DFT results

(110) tetragonal Sc3Cu2 surface (P4/mmm, tetragonal), slab thickness = 9.1 Å by HSE06 => DOS within ~0.2 eV of EF 0.749 states/eV per atom
Ti2Mo2CN (Imm2), (010) surface, 4.2 Å film by PBEsol => DOS within ~0.2 eV of EF 0.800 states/eV per atom
(100) tetragonal PtB surface (I4/mmm, tetragonal), slab thickness = 5.7 Å by r2SCAN+D3(BJ)-ATM+SOC (remark: doubtful) => DOS within ~0.2 eV of EF 0.265 states/eV per atom
PdAuAg, slab model of the (100) surface, around 9 Å in thickness, indices relative to the ordered structure's axes, outermost Ag exchanged for Cd by rev-vdW-DF2 => DOS within ~0.2 eV of EF 0.401 states/eV per atom